DFT results

r2SCAN with spin–orbit coupling run on TlWSbO6 (Ima2) finished: spin splitting ΔE_VB = 2 meV, conduction band spin-splitting energy = 110 meV, k-linear conduction-band spin-splitting coefficient = 0.55 eV Å
r2SCAN run on Hf2ZrAu4Sn4 intermetallic (I-42m), 119Sn Mössbauer spectroscopy finished: site-averaged isomer shift δ_IS (CaSnO3 or SnO2 reference) = 1.67 mm/s